Calculated properties

* Na2SrMgBi2 in P-4m2: PBEsol (remark: doubtful: the gap is so narrow that the bands may be crossed or inverted) calculated smallest direct gap 0.267 eV
* ordered MgSe0.2Te0.8 in I-4m2, under biaxial strain of -1% in the (001) plane: PBEsol calculated smallest direct gap 2.130 eV
* Al7P2As5 in R3m, cell parameters taken from Ga7P2As5: HISS calculated smallest direct gap 3.372 eV
* Sr2AgO2I in R-3m: GW (G₀W₀@r2SCAN) calculated smallest direct gap 4.331 eV